First-principles data

[MACE-MPA-0 (machine-learned potential)] ScTaO4 (I41/a): lowest optical-branch frequency at the BZ center (negative for an imaginary mode) = -40.97 cm-1
[GGA-PBEsol] Si3Ge2Sn (P3m1), +0.5% isotropic strain within the (0001) plane: lowest optical-branch frequency at the BZ center (negative for an imaginary mode) = 53.28 cm-1
[GGA-PBEsol] Pb3S2Se (Immm), ε_[100] = -1.5%, uniaxial: lowest optical-branch frequency at the BZ center (negative for an imaginary mode) = 29.86 cm-1
[GGA-PBE] TaW2 (Fmmm), +2.4% isotropic strain within the (001) plane: lowest optical-branch frequency at the BZ center (negative for an imaginary mode) = 121.3 cm-1
[SevenNet-0 (machine-learned potential)] Hf2Zr2NbN5 (R3m): lowest optical-branch frequency at the BZ center (negative for an imaginary mode) = 72.53 cm-1
[MACE-MPA-0 (machine-learned potential)] Pb2TiSnO6 (P4mm): lowest optical-branch frequency at the BZ center (negative for an imaginary mode) = -92.98 cm-1
[GGA-PBEsol] wurtzite InAs (P63mc): lowest optical-branch frequency at the BZ center (negative for an imaginary mode) = 36.39 cm-1
[PET-OMat-S (machine-learned potential)] Mg4Sb2Se (P4/mmm): lowest optical-branch frequency at the BZ center (negative for an imaginary mode) = -59.54 cm-1